DFT results

| crystal | symmetry | method | result |
|---|---|---|---|
| C21H15NO3 | #2 | r²SCAN+rVV10 | cell volume per atom 9.2 A^3/atom |
| La6Sn2C | Fm-3m | r²SCAN | density of electronic states at εF 0.71 per eV per atom |
| Y2Ni3Si | #194 | r²SCAN | mean atoms-in-molecules (AIM) basin volume for Y 14.4 Å3; mean atoms-in-molecules (AIM) basin volume for Ni 15.6 Å3; mean atoms-in-molecules (AIM) basin volume for Si 17.2 Å3 |
| NiCu2Zn2 | #65 | r²SCAN | density of electronic states at εF 0.26 per eV per atom |
| Y4ScAl5 | #123 | r²SCAN | shortest Sc–Al bond length 2.93 Å; shortest Y–Al bond length 3.11 Å |
| Y6NiAs2 | #189 | r²SCAN | mean Bader effective charge QB of Y 1.20 e; mean Bader effective charge QB of Ni -2.86 e; mean Bader effective charge QB of As -2.16 e |
| ZrTaMn2Ir2Al2 | P-4m2 | r²SCAN | interband contribution to ε2 at 3 eV 15; interband contribution to ε2 at 5 eV 13 |
| Mg2CdPuO6 | #146 | r²SCAN+U | Pu spin moment magnitude (with SOC) 2.03 Bohr magnetons; net spin magnetic moment including spin–orbit interaction 1.93 μB per formula unit |
| Li2PuCl8 | #12 | r²SCAN+rVV10 | net magnetization 0.15 T |
| Cs2ZnTiS4 | #70 | r²SCAN+rVV10 | electric field gradient (EFG) Vzz at sulfur nuclei 5.53 ×10²¹ V/m²; EFG asymmetry parameter η at the S site 0.10; unsigned quadrupole coupling constant (QCC) of S 9.29 MHz; highest nuclear quadrupole resonance frequency of sulfur 4.65 MHz |
| RbNaHfBr6 | #163 | r²SCAN+rVV10 | CBM effective mass 7.80 m_0 |
| SnGe2O4 | #135 | r²SCAN | energy above the hull (EAH) 142 meV per atom; atomization energy per atom 4.64 eV/atom; crystal density 5.16 g/cc; ΔEf with SOC -1.433 eV/atom |
| LaPtZn3 | #63 | r²SCAN | cell volume per atom 19.4 A^3/atom |
| Na3PuBr6 | #146 | r²SCAN+rVV10 | net magnetization 0.50 Bohr magnetons per atom |
| InCrAsO6 | #102 | r²SCAN+U shifted to the HSE06 gap | refractive index n (λ → ∞) 2.44; optical permittivity ε_opt 5.98; real part of the complex refractive index at 589 nm 2.75; long-wavelength refractive-index anisotropy 0.076; Δn at 589 nm 0.388; direct-transition absorption onset at α = 1 × 10⁴ cm⁻¹ 1.75 eV |
| ScMgGe2 | #123 | r²SCAN | mean atoms-in-molecules (AIM) basin volume for Sc 11.9 Å3; mean atoms-in-molecules (AIM) basin volume for Mg 6.4 Å3; mean atoms-in-molecules (AIM) basin volume for Ge 27.7 Å3 |